Computed values

Q: What does PBEsol give for a neutral Ag-on-In antisite (Ag_In) in Ag4BiIn (F-43m) (relative to the pure elements, supercell of 24 atoms)?
A: The E_f is 0.6 eV.